Computed values

Compound & Space group & Method & Remark & Mixing enthalpy with respect to F-43m InP and F-43m InN [meV/atom] \\
\hline
In4PN3 & P-43m & DFT (LDA) & doubtful: it includes the strain energy of another functional's geometry & 128.4 \\